Calculated properties

Compound	Symmetry	Case	Method	Ring-oscillator n-channel ID(on) [μA/μm]	Ion,p (ring oscillator) [μA/μm]
lead selenide (Pb2Se5)	No. 18	level: amset-hse06, length: 12, thickness: 3, oxide: 0.7, gates: 2, supply: 0.6, off: -8	DEVSIM on a coarser mesh, from AMSET on HSE06's bands	478	616